{"formula": "wurtzite aluminium nitride", "case": "germanium–germanium complex (Ge_Al–Ge_Al), charge +1, spin 1/2, about Cs symmetry, nucleus: N with 3 Al at 1.87 to 1.91 Å and 1 Ge at 1.96 Å, 1.96 Å from the atom with the most spin", "xc": "r²SCAN on HSE06 geometries", "remark": "this charge is never the stable one; in a test radical the isotropic part was over 25% off the all-electron value", "isotropic part of the nitrogen-14 hyperfine tensor [MHz]": 66.2, "dipolar hyperfine coupling T of ¹⁴N (A∥ = A_iso + 2T) [MHz]": 6.08}
{"formula": "wurtzite GaN", "sg": "P63mc", "case": "B on Ga's site next to In on Ga's site, charge +1, spin 1/2, about C1 symmetry, nucleus: N with 3 Ga at 1.93 Å, with the most spin", "xc": "DD-PBE0 on HSE06 geometries", "isotropic part of the nitrogen-14 hyperfine tensor [MHz]": 28.6, "dipolar hyperfine coupling T of ¹⁴N (A∥ = A_iso + 2T) [MHz]": 36.6, "¹⁴N quadrupole coupling constant e²qQ/h [MHz]": 4.36, "atomic spin population (Voronoi partitioning) [electrons]": 0.792}
{"formula": "boron nitride (BN)", "sg": "F-43m, cubic", "case": "sulfur–hydrogen complex (S_N–H_i), charge +1, spin 1/2, about Cs symmetry, nucleus: N with 1 H at 1.03 Å and 3 B at 1.53 to 1.54 Å, 2.37 Å from the atom with the most spin", "xc": "PBEsol on HSE06 geometries", "remark": "this charge is never the stable one", "isotropic part of the nitrogen-14 hyperfine tensor [MHz]": 46.4, "dipolar hyperfine coupling T of ¹⁴N (A∥ = A_iso + 2T) [MHz]": 9.36, "¹⁴N quadrupole coupling constant e²qQ/h [MHz]": 0.38, "atomic spin population (Voronoi partitioning) [electrons]": 0.138}
{"formula": "β-trisilicon tetranitride", "case": "interstitial rhodium atom, charge 0, spin 1/2, about C1 symmetry, nucleus: N with 3 Si at 1.75 Å, 2.58 Å from the atom with the most spin", "xc": "hybrid DFT (HSE06)", "isotropic part of the nitrogen-14 hyperfine tensor [MHz]": 7.30, "dipolar hyperfine coupling T of ¹⁴N (A∥ = A_iso + 2T) [MHz]": 1.50, "¹⁴N quadrupole coupling constant e²qQ/h [MHz]": -1.62, "EFG asymmetry parameter η": 0.09, "atomic spin population (Voronoi partitioning) [electrons]": 0.029, "s-orbital spin population in the atom's PAW sphere [electrons]": 0.003}
{"formula": "disilicon dinitride oxide (Si2N2O)", "sg": "Cmc21, orthorhombic", "case": "boron–phosphorus complex (B_Si–P_Si), charge -1, spin 1/2, about C1 symmetry, nucleus: N with 1 P at 1.73 Å and 2 Si at 1.73 to 1.74 Å, 1.73 Å from the atom with the most spin", "xc": "DD-PBE0 on HSE06 geometries", "remark": "this charge is never the stable one", "isotropic part of the nitrogen-14 hyperfine tensor [MHz]": 47.0, "dipolar hyperfine coupling T of ¹⁴N (A∥ = A_iso + 2T) [MHz]": 2.82, "¹⁴N quadrupole coupling constant e²qQ/h [MHz]": -2.86, "atomic spin population (Voronoi partitioning) [electrons]": 0.075}
{"formula": "monoclinic hafnium dioxide", "case": "niobium–nitrogen complex (Nb_Hf–N_i), charge +1, spin 1/2, about C1 symmetry, nucleus: N with 1 O at 1.33 Å, 1 Nb at 2.09 Å and 2 Hf at 2.21 to 2.46 Å, part of the defect and with the most spin", "xc": "DD-PBE0 on HSE06 geometries", "remark": "this charge is never the stable one", "isotropic part of the nitrogen-14 hyperfine tensor [MHz]": 16.5, "dipolar hyperfine coupling T of ¹⁴N (A∥ = A_iso + 2T) [MHz]": 29.2, "atomic spin population (Voronoi partitioning) [electrons]": 0.547}
{"formula": "zircon (ZrSiO4)", "case": "nitrogen–vacancy complex (N_O–V_O), charge 0, spin 1/2, about Cs symmetry, nucleus: N with 1 Si at 1.64 Å and 2 Zr at 2.11 to 2.12 Å, part of the defect, 1.64 Å from the atom with the most spin", "xc": "hybrid DFT (HSE06)", "remark": "this charge is never the stable one", "isotropic part of the nitrogen-14 hyperfine tensor [MHz]": 14.8, "dipolar hyperfine coupling T of ¹⁴N (A∥ = A_iso + 2T) [MHz]": 6.26, "¹⁴N quadrupole coupling constant e²qQ/h [MHz]": 1.12, "EFG asymmetry parameter η": 0.25, "atomic spin population (Voronoi partitioning) [electrons]": 0.108, "s-orbital spin population in the atom's PAW sphere [electrons]": 0.006}